When Pd in place of one Si atom 4.2 Å below the Si-terminated TaSi2(10-12) surface is calculated with BEEF-vdW on rescaled rev-vdW-DF2 geometries (remark: the same calculation in rev-vdW-DF2 missed its lab check on pure metals), the substitution energy E_sub (Pd on the Si site, elemental solid reference states) is 1.34 eV.
We ran RPBE on rescaled rev-vdW-DF2 geometries on Nb in place of one Ni atom 2.0 Å below the ferromagnetic Ni(111) surface (remark: the same calculation in rev-vdW-DF2 missed its lab check on pure metals) and found that its energy to replace one nickel atom with niobium, using solid niobium and ferromagnetic solid nickel as reservoirs is -0.95 eV and its energy change on moving the impurity to this site from an equivalent site 4.0 Å below the surface is -0.29 eV.
We ran rev-vdW-DF2 on one palladium atom incorporated on the silicon sublattice of ScSi at 0.4 Å below the scandium-terminated (010) face (c < a < b setting) (remark: this method missed its lab check on pure metals) and found that its substitution energy E_sub (Pd on the Si site, elemental solid reference states) is 0.29 eV.
We ran BEEF-vdW on rescaled rev-vdW-DF2 geometries on Zr substituting for one Si atom in the top layer of the Ni/Si-terminated NiSi(010) surface (shortest axis b, longest axis c) (remark: the same calculation in rev-vdW-DF2 missed its lab check on pure metals) and found that its substitution energy E_sub (Zr on the Si site, elemental solid reference states) is -0.36 eV and its energy change on moving the impurity to this site from an equivalent site 5.0 Å below the surface is -1.26 eV.
When a single H-for-Ni substitution (site depth 3.8 Å) in Ni-terminated δ-Ni₂Si(100) (axes b < a < c, H sits at the side of the vacancy, whose formation is included) is calculated with BEEF-vdW on rescaled rev-vdW-DF2 geometries (remark: the same calculation in rev-vdW-DF2 missed its lab check on pure metals; the clean slab may be magnetic), the substitution energy of H for Ni, H from gaseous ½ H₂, Ni returned to ferromagnetic solid Ni is 2.03 eV.
When V on Ni's site in amorphous Ni50Ta50 (mean over sites) is calculated with PBEsol on r2SCAN geometries (remark: not checked against measurements; a learned potential made the glass; only 2 sites gave a value), the energy of substitution with V and Ni chemical potentials taken from the bulk elements is 0.73 eV.
We ran r²SCAN on substitutional titanium on an tungsten site in a-Ni₅₅W₄₅ (site average) (remark: not checked against measurements; a learned potential made the glass; only 1 site gave a value) and found that its energy of substitution with Ti and W chemical potentials taken from the bulk elements is -0.79 eV.
We ran r2SCAN+rVV10 on rescaled rev-vdW-DF2 geometries on substitutional Ta at the Al site 2.1 Å below the Al/Ru-terminated RuAl(110) surface (remark: the same calculation in rev-vdW-DF2 missed its lab check on pure metals; the slab may have a lower magnetic state) and found that its substitution energy E_sub (Ta on the Al site, elemental solid reference states) is -0.57 eV and its energy change on moving the impurity to this site from an equivalent site 4.2 Å below the surface is -0.05 eV.
When H in place of one Mo atom 4.4 Å below the Mo(110) surface (H sits at the side of the vacancy, whose formation is included) is calculated with rev-vdW-DF2 (remark: this method missed its lab check on pure metals), the E_sub(H_Mo), references ½ H₂ gas and solid Mo is 2.51 eV.
We ran PBEsol on r2SCAN geometries on V-for-Ti substitution in amorphous Ti₄₇N₃₃O₂₀ (site average) (remark: not checked against measurements; a learned potential made the glass) and found that its energy of substitution with V and Ti chemical potentials taken from the bulk elements is 1.23 eV.
We ran r2SCAN+rVV10 on rescaled rev-vdW-DF2 geometries on Br substituting for one Mo atom at a depth of 1.2 Å in Si-terminated hexagonal MoSi₂(101̄1) (structural relaxation displaces bromine from the site) (remark: the same calculation in rev-vdW-DF2 missed its lab check on pure metals; metastable, as the impurity lies lower away from the site) and found that its E_sub (Br from HBr(g) − ½H₂(g), Mo to Mo(s)) is 1.37 eV.
We ran rev-vdW-DF2 on a single Sc_Si defect 1.9 Å beneath the Si-terminated NbSi₂(101̄2) surface (remark: this method missed its lab check on pure metals) and found that its substitution energy E_sub (Sc on the Si site, elemental solid reference states) is 1.45 eV and its energy change on moving the impurity to this site from an equivalent site 4.1 Å below the surface is 0.24 eV.
We ran RPBE on rescaled rev-vdW-DF2 geometries on Ta substituted for one N atom 2.1 Å below the TiN(100) surface (structural relaxation displaces tantalum from the site) (remark: the same calculation in rev-vdW-DF2 missed its lab check on pure metals; metastable, as a structure with a displaced host atom lies over 1 eV lower) and found that its ΔE_sub for Ta replacing N, bulk Ta and gas-phase NH₃ − 3/2 H₂ references is 10.87 eV and its energy change on moving the impurity to this site from an equivalent site 4.3 Å below the surface is 0.42 eV.
When platinum replacing one titanium atom 0.6 Å below the C54 TiSi₂(131) surface terminated by silicon and titanium (axes chosen so that a < b < c) is calculated with r2SCAN+rVV10 on rescaled rev-vdW-DF2 geometries (remark: the same calculation in rev-vdW-DF2 missed its lab check on pure metals), the substitution energy E_sub (Pt on the Ti site, elemental solid reference states) is 0.16 eV and the energy change on moving the impurity to this site from an equivalent site 4.6 Å below the surface is -0.80 eV.
We ran PBEsol on r2SCAN geometries on substitutional titanium on an zirconium site in a-Cu₅₀Zr₅₀ (site average) (remark: not checked against measurements; a learned potential made the glass; only 1 site gave a value) and found that its energy of substitution with Ti and Zr chemical potentials taken from the bulk elements is 0.24 eV.
When a substitutional Sc atom in the top layer of Cu(110) is calculated with r2SCAN+rVV10 on rescaled rev-vdW-DF2 geometries (remark: the same calculation in rev-vdW-DF2 missed its lab check on pure metals), the substitution energy E_sub (Sc on the Cu site, elemental solid reference states) is -0.82 eV and the energy change on moving the impurity to this site from an equivalent site 3.7 Å below the surface is -0.85 eV.